Calculations on BaCu2O2 (I41/amd) (+3% (110) biaxial strain, out-of-plane dimension fixed) with r²SCAN (remark: doubtful: two programs disagree under PBEsol) yield an E_strain of 14.91 meV/atom.

Calculations on alpha-molybdenum(VI) oxide (Pnma) (biaxial ε∥ = +0.8%, (010) plane) with rev-vdW-DF2 yield an E_strain of 0.236 meV/atom and a mean in-plane stress (negative in compression) of 0.756 GPa.

Calculations on Ga5P3As2 (C2) (-3% (010) biaxial strain, out-of-plane dimension fixed) with GFN1-xTB (tight binding) yield an E_strain of 19.80 meV/atom and a mean in-plane stress (negative in compression) of -4.970 GPa.

With PBEsol, we obtain for Ti3AlN (Pm-3m) (+1.5% biaxial strain in the (111) plane) an E_strain of 4.260 meV/atom and a mean in-plane stress (negative in compression) of 3.275 GPa.

Calculations on RbPrSe2 (R-3m) (biaxial ε∥ = +2.4%, (10-10) plane) with MACE-MPA-0 (machine-learned potential) yield an E_strain of 7.925 meV/atom and a mean in-plane stress (negative in compression) of 1.497 GPa.

With PBEsol, we obtain for monoclinic Ba2BiTaO6 (-1.5% axial strain in the [010] direction) an E_strain of 1.793 meV/atom and a uniaxial tensile stress (negative in compression) of -2.307 GPa.

With PET-OMat-S (machine-learned potential), we obtain for Sc3S4 (C2/m) (-2.25% (010) biaxial strain, out-of-plane dimension fixed) an E_strain of 10.71 meV/atom and a mean in-plane stress (negative in compression) of -3.974 GPa.

With r²SCAN+rVV10, we obtain for IrGa4Al (I4/mcm) (biaxial ε∥ = -2.4%, (001) plane) an E_strain of 10.32 meV/atom and a mean in-plane stress (negative in compression) of -4.343 GPa.